First-principles data

1. V2N (P-31m), Li migration by the vacancy mechanism, on V's site, paired with a vacancy of V: optB86b-vdW on r2SCAN geometries (remark: not checked against measurements; a structure wasn't relaxed in its final electronic state) binding energy of the solute–vacancy pair (positive values mean binding) 0.46 eV